Formula  Space group  Method  Remark  Electrical resistivity at 300 K [μΩ-cm]
Mg$_7$Ga  Fm$\bar{3}$m  DFT-r2SCAN  -  7.3
PdCuZn2  Pmmn  DFT-PBEsol  -  5.8
Mg$_2$YAg  F$\bar{4}$3m  DFT-PBEsol  -  24.9
Ca$_2$PtAuN  P4/mmm  DFT-PBEsol  doubtful  12.3
IrPtGeSi  Pmc2$_1$  DFT-PBEsol  -  25.0
Zr$_3$InN  Pmmm  DFT-r2SCAN  doubtful  61.9
Al$_2$RuCu  Fm$\bar{3}$m  DFT-PBEsol  -  10.3
LiNi$_2$Si  Fm$\bar{3}$m  DFT-PBEsol  -  6.0